Ti_In + H near the interface of amorphous HfO2 on amorphous In3GaZn2O8, 3.1 Å into the a-In3GaZn2O8 from interface 1 / HSE06 (remark: one site in one model; not checked against measurements) / Eb (positive if bound) vs. interstitial H 6.3 Å into amorphous In3GaZn2O8, EF at the valence band maximum of amorphous In3GaZn2O8 -0.28 eV / binding energy relative to interstitial H 6.3 Å into amorphous In3GaZn2O8, bound positive, midgap Fermi level of amorphous In3GaZn2O8 -0.28 eV / binding energy relative to interstitial H 6.3 Å into amorphous In3GaZn2O8, bound positive, Fermi level at the amorphous In3GaZn2O8 conduction band edge -0.28 eV